## Mg2Mn2S3Se (R3m)
HSE06 results
remark: not the ground state
V/N: 23.6 A^3/atom

## ZnMn2SnO6 (R3)
B1WC results
V/N: 10.6 A^3/atom

## TaSnSe4 (P2/m)
rVV10 results
V/N: 26.0 A^3/atom

## Zr2As2S (I4/mmm)
PET-MAD-S 1.6 (machine-learned potential) results
V/N: 33.2 A^3/atom